With PBEsol, with HSE06's band energies, we obtain for CsCl-type RbH (carriers: holes) a hole mobility from full matrix elements, along the best axis of 140 cm²/(V s), a weighted hole mobility, the mobility times the density-of-states mass to the power 3/2 of 53 cm²/(V s), a momentum relaxation time of holes of 43 fs, an acoustic phonons' share of the holes' resistance of 10 % and a holes' density-of-states mass on HSE06's bands of 0.53 mₑ.
Calculations on α-MgH2 (carriers: holes) with PBEsol, with HSE06's band energies yield a hole mobility from full matrix elements, along the best axis of 16 cm²/(V s), a hole mobility in the basal plane, where the crystal is tetragonal, trigonal or hexagonal of 16 cm²/(V s), a hole mobility along c, where the crystal is tetragonal, trigonal or hexagonal of 2 cm²/(V s), a weighted hole mobility, the mobility times the density-of-states mass to the power 3/2 of 310 cm²/(V s), a momentum relaxation time of holes of 9 fs and an acoustic phonons' share of the holes' resistance, to the nearest 5% of 35 %.
With PBEsol, with HSE06's band energies, we obtain for BeICl (Cmmm) (carriers: holes) a hole mobility from full matrix elements, along the best axis of 28 cm²/(V s), a weighted hole mobility, the mobility times the density-of-states mass to the power 3/2 of 53 cm²/(V s), a momentum relaxation time of holes of 13 fs, a size of the Seebeck coefficient with 10¹⁸ holes per cm³, by that model of 530 μV/K, an acoustic phonons' share of the holes' resistance, to the nearest 5% of 15 % and a holes' density-of-states mass on HSE06's bands of 2.23 mₑ.